Ca₂CdZnS₄ (No. 123) by LDA (VWN) (remark: doubtful) → DOS within ~0.2 eV of EF 0.073 states/eV per atom
Mn4AuZn3 (P4/mmm), +0.5% uniaxial strain along [100] by DFT-PBE → DOS within ~0.2 eV of EF 0.613 states/eV per atom, degree of spin polarisation around EF -33.79 %, largest atomic spin magnetic moment 3.631 μ_B, E_strain 0.030 meV per atom, uniaxial stress (+ tensile, − compressive) 0.092 GPa
gamma′-Fe₄C (No. 221) by LAK → DOS within ~0.2 eV of EF 0.610 states/eV per atom, degree of spin polarisation around EF -64.04 %, largest atomic spin magnetic moment 3.135 μ_B
ZrTe₂ (No. 164) by r2SCAN+rVV10 → DOS within ~0.2 eV of EF 0.278 states/eV per atom, ⟨vF⟩ 5.206 10⁵ m/s
SrSi₂ (No. 191) by DFT-PBE → DOS within ~0.2 eV of EF 0.605 states/eV per atom, ⟨vF⟩ 6.293 10⁵ m/s
Pt₃Cd₃Sn₂ (No. 6), [001] axis strained uniaxially by +2% by DFT-PBE → DOS within ~0.2 eV of EF 0.365 states/eV per atom, E_strain 0.857 meV per atom, uniaxial stress (+ tensile, − compressive) 0.541 GPa
Ca₂P (No. 166), (0001) in-plane biaxial strain of -1.5% by WC → DOS within ~0.2 eV of EF 0.576 states/eV per atom, ⟨vF⟩ 3.074 10⁵ m/s
TaZrTe₄ (No. 10) by optB86b-vdW → DOS within ~0.2 eV of EF 0.550 states/eV per atom
MoPt2-type VNi₂ by DFT (r2SCAN) → DOS within ~0.2 eV of EF 0.820 states/eV per atom, ⟨vF⟩ 3.621 10⁵ m/s
PrY (R-3m) by DFT (r2SCAN) (remark: not the ground state) → DOS within ~0.2 eV of EF 3.134 states/eV per atom, ⟨vF⟩ 1.298 10⁵ m/s, degree of spin polarisation around EF 61.34 %, largest atomic spin magnetic moment 2.183 μ_B
Co₂ReGa (No. 225) by MS2 → DOS within ~0.2 eV of EF 0.402 states/eV per atom, ⟨vF⟩ 2.844 10⁵ m/s, degree of spin polarisation around EF 61.43 %, largest atomic spin magnetic moment 1.401 μ_B
TiMoN₂ (No. 194), (0001) in-plane biaxial strain of +1% by DFT-PBE → DOS within ~0.2 eV of EF 0.612 states/eV per atom